At the the study of a defect (r2SCAN, against HSE06's band edges, with one trapped carrier's self-interaction removed) level, a nitrogen dopant on a sulfur site in rock-salt magnesium monosulfide (space group Fm-3m) shows a defect formation enthalpy at mid-gap E<sub>F</sub> under the growth conditions most favourable to the defect of 1.08 eV.
According to the study of a defect (r2SCAN+rVV10, against HSE06's band edges), interstitial H in beta-As2Te3 (space group R-3m) has a defect formation enthalpy at mid-gap E<sub>F</sub> under the growth conditions most favourable to the defect of 1.43 eV.
At the the study of a defect (r2SCAN, against HSE06's band edges) level, the nitrogen self-interstitial in ZnHfN<sub>2</sub> (space group P3m1) shows a defect formation enthalpy at mid-gap E<sub>F</sub> under the growth conditions most favourable to the defect of 3.44 eV and an energy to form the interstitial from its elemental reservoir at a mid-gap Fermi level of 2.95 eV.
At the the study of a defect (r2SCAN+rVV10, against HSE06's band edges) level, a phosphorus dopant on a selenium site in delta-gallium monoselenide (space group P6<sub>3</sub>mc) shows a defect formation enthalpy at mid-gap E<sub>F</sub> under the growth conditions most favourable to the defect of 0.61 eV.
According to the study of a defect (r2SCAN, against HSE06's band edges), a cobalt interstitial in Bi<sub>2</sub>Mg<sub>4</sub>O<sub>9</sub> (space group P-3c1) has a defect formation enthalpy at mid-gap E<sub>F</sub> under the growth conditions most favourable to the defect of 0.67 eV and an energy to form the interstitial from its elemental reservoir at a mid-gap Fermi level of -2.72 eV.
According to the study of a defect (r2SCAN+rVV10, against HSE06's band edges), a chlorine interstitial in Sb<sub>4</sub>Se<sub>3</sub>S<sub>3</sub> (space group Pmc2<sub>1</sub>) has a defect formation enthalpy at mid-gap E<sub>F</sub> under the growth conditions most favourable to the defect of 0.99 eV and an energy to form the interstitial from its elemental reservoir at a mid-gap Fermi level of -0.29 eV.
According to the study of a defect (r2SCAN, against HSE06's band edges), substitutional manganese in elemental boron (space group Pnnm) has a defect formation enthalpy at mid-gap E<sub>F</sub> under the growth conditions most favourable to the defect of 2.79 eV.
According to the study of a defect (r2SCAN, against HSE06's band edges, with one trapped carrier's self-interaction removed), a sodium dopant on a magnesium site in MgZn<sub>3</sub>Se<sub>4</sub> (space group I-42m) has a defect formation enthalpy at mid-gap E<sub>F</sub> under the growth conditions most favourable to the defect of 0.45 eV.
According to the study of a defect (r2SCAN, against HSE06's band edges), a magnesium dopant on an aluminum site in Al<sub>4</sub>C<sub>2</sub>SeS (space group I-4) has a defect formation enthalpy at mid-gap E<sub>F</sub> under the growth conditions most favourable to the defect of 2.61 eV and a ΔH<sub>f</sub> of the defect at E<sub>F</sub> = E<sub>VBM</sub> + E<sub>g</sub>/2 on its energetically preferred site, in its most favorable growth limit of 2.61 eV.
At the the study of a defect (r2SCAN, against HSE06's band edges) level, Pd on Bi's site in BiNbO4 (space group Pnna) shows a defect formation enthalpy at mid-gap E<sub>F</sub> under the growth conditions most favourable to the defect of 1.58 eV.
According to the study of a defect (r2SCAN, against HSE06's band edges, with one trapped carrier's self-interaction removed), an aluminum dopant on a zirconium site in Zr<sub>3</sub>TiO<sub>8</sub> (space group I-42m) has a defect formation enthalpy at mid-gap E<sub>F</sub> under the growth conditions most favourable to the defect of 0.31 eV.
According to the study of a defect (r2SCAN+rVV10, against HSE06's band edges), a zinc interstitial in monoclinic gallium monotelluride has a defect formation enthalpy at mid-gap E<sub>F</sub> under the growth conditions most favourable to the defect of 2.00 eV and an energy to form the interstitial from its elemental reservoir at a mid-gap Fermi level of 1.76 eV.
At the the study of a defect (r2SCAN, against HSE06's band edges) level, In on Ge's site in Ge3Si (space group P-4m2) shows a defect formation enthalpy at mid-gap E<sub>F</sub> under the growth conditions most favourable to the defect of 0.59 eV and a ΔH<sub>f</sub> of the defect at E<sub>F</sub> = E<sub>VBM</sub> + E<sub>g</sub>/2 on its energetically preferred site, in its most favorable growth limit of 0.59 eV.
At the the study of a defect (r2SCAN+rVV10, against HSE06's band edges, with one trapped carrier's self-interaction removed) level, Li on Mg's site in MgTe (space group F-43m) shows a defect formation enthalpy at mid-gap E<sub>F</sub> under the growth conditions most favourable to the defect of 0.14 eV.
At the the study of a defect (r2SCAN, against HSE06's band edges) level, a bismuth dopant on a silicon site in beta-triboron silicide shows a defect formation enthalpy at mid-gap E<sub>F</sub> under the growth conditions most favourable to the defect of 1.45 eV.
At the the study of a defect (r2SCAN, against HSE06's band edges, with one trapped carrier's self-interaction removed) level, interstitial Cl in Cd4SeS3 (space group Pmn21) shows a defect formation enthalpy at mid-gap E<sub>F</sub> under the growth conditions most favourable to the defect of 2.16 eV and an energy to form the interstitial from its elemental reservoir at a mid-gap Fermi level of 0.86 eV.
According to the study of a defect (r2SCAN, against HSE06's band edges), a vacancy on the lithium sublattice in Li<sub>2</sub>TaNbO<sub>6</sub> (space group R3) has a defect formation enthalpy at mid-gap E<sub>F</sub> under the growth conditions most favourable to the defect of 0.59 eV.
According to the study of a defect (r2SCAN, against HSE06's band edges), a nitrogen interstitial in y-YPS has a defect formation enthalpy at mid-gap E<sub>F</sub> under the growth conditions most favourable to the defect of 5.05 eV and an energy to form the interstitial from its elemental reservoir at a mid-gap Fermi level of 4.02 eV.
According to the study of a defect (r2SCAN+rVV10, against HSE06's band edges), interstitial H in SrICl (space group Pnma) has a defect formation enthalpy at mid-gap E<sub>F</sub> under the growth conditions most favourable to the defect of 2.65 eV.
At the the study of a defect (r2SCAN, against HSE06's band edges) level, a silver interstitial in magnesium methanide (space group Fm-3m) shows a defect formation enthalpy at mid-gap E<sub>F</sub> under the growth conditions most favourable to the defect of 3.98 eV and an energy to form the interstitial from its elemental reservoir at a mid-gap Fermi level of 3.43 eV.
At the the study of a defect (r2SCAN+rVV10, against HSE06's band edges) level, a sulfur interstitial in scandium sesquitelluride (space group Fddd) shows a defect formation enthalpy at mid-gap E<sub>F</sub> under the growth conditions most favourable to the defect of 1.87 eV and an energy to form the interstitial from its elemental reservoir at a mid-gap Fermi level of 0.58 eV.
According to the study of a defect (r2SCAN+rVV10, against HSE06's band edges), a cobalt dopant on a silicon site in CdIn<sub>2</sub>SiAs<sub>4</sub> (space group I-42m) has a defect formation enthalpy at mid-gap E<sub>F</sub> under the growth conditions most favourable to the defect of 2.15 eV.
According to the study of a defect (r2SCAN, against HSE06's band edges, with one trapped carrier's self-interaction removed), interstitial Br in Sn3GeO8 (space group Immm) has a defect formation enthalpy at mid-gap E<sub>F</sub> under the growth conditions most favourable to the defect of 6.89 eV and an energy to form the interstitial from its elemental reservoir at a mid-gap Fermi level of 5.81 eV.
At the the study of a defect (r2SCAN+rVV10, against HSE06's band edges) level, a silver interstitial in Sb<sub>8</sub>Se<sub>3</sub>S<sub>9</sub> (space group P-1) shows a defect formation enthalpy at mid-gap E<sub>F</sub> under the growth conditions most favourable to the defect of 0.47 eV and an energy to form the interstitial from its elemental reservoir at a mid-gap Fermi level of 0.47 eV.